Simulation summary

optB88-vdW//rev-vdW-DF2 predicts that the elementary step CH₃CH₂I* → CH₃CHI* + H* on N(CH₃)₂-covered Mo(110) with 4.5 preadsorbed N(CH₃)₂ per nm² (1.12 nm² surface supercell) (remark: the same calculation in rev-vdW-DF2 missed its lab check on clean surfaces' barriers; the layer rearranges into a higher form than its reference, and a lower one may exist; a reactant or product has no intact minimum; further bonds break past the saddle) has a transition-state energy relative to the gas-phase reactant of 1.31 eV.
optB88-vdW//rev-vdW-DF2 gives the dissociation step N2H4(ad) → 2 NH2(ad) on Ir(211) initially covered with 1.6 × 10¹⁴ acac per cm² (1.82 nm² cell, acac: acetylacetonate) (remark: the same calculation in rev-vdW-DF2 missed its lab check on clean surfaces' barriers; the layer has a lower arrangement that the search missed; the layer rearranges into a higher form than its reference, and a lower one may exist; the search may have missed a lower arrangement of the layer; any barrier to entering the layer is left out) a transition-state energy relative to the gas-phase reactant of -1.86 eV.